DFT results

We ran r2SCAN on Rh4In3Al [P4/mmm] (remark: metallic, and in good metals electrons carry most of the heat) and found that its ratio of bulk modulus to shear modulus is 2.35, its longitudinal elastic wave velocity (vl) is 5.22 km s⁻¹, its transverse acoustic velocity is 2.72 km s⁻¹, its average sound speed v_avg is 3.04 km s⁻¹, its characteristic Debye temperature Θ is 362 K and its glass limit of κ_lat is 0.95 W/(m·K).

We ran r2SCAN on orthorhombic HfAl2Si [Cmcm, No. 63] and found that its color coordinate L* is 83, its CIE 1976 a* coordinate is 0.00, its b* is 2 and its CIELAB chroma C* is 2.